First-principles data

| compound | system | method | remark | result |
|---|---|---|---|---|
| amorphous multicomponent oxide with In, Ga and Zn cations in a mole ratio of 3:2:1 | In atom (bonded to 6 O and 1 H; to 6 O without the defect; 2.32 Å from the defect) at interstitial H (charge -1; as H on metal; nearest metals Ga at 1.5 Å, In at 2.3 Å, Ga at 3.4 Å, Ga at 3.7 Å and Zn at 3.8 Å) | DFT (r2SCAN) | such values missed their lab check, which had only other elements; a learned potential made the glass; usually not the lowest form at this charge; includes a lasting rearrangement of the glass; the sign means little, as η is near 1 | quadrupole coupling C_Q of ¹¹⁵In -151 MHz; field-gradient asymmetry η 0.93 |
| indium zinc oxide (amorphous, 2 In per 1 Zn) | In atom (bonded to 5 O; 3.36 Å from the defect) at interstitial H (charge +1; as a hydroxyl; nearest metals In at 2.6 Å, In at 2.6 Å, In at 2.9 Å, In at 3.4 Å and In at 3.5 Å) | HSE06 on r2SCAN geometries | such values missed their lab check, which had only other elements; a learned potential made the glass; the sign means little, as η is near 1 | quadrupole coupling C_Q of ¹¹⁵In -149 MHz |